DFT results

trigonal Mg3CdZn2Se6 in P3m1, no. 156, neutral Mg vacancy (V_Mg) (site 2 of 3), 36-atom cell, from the pure elements; SevenNet-l3i5+D3(BJ) (machine-learned potential); E_form: 4.31 eV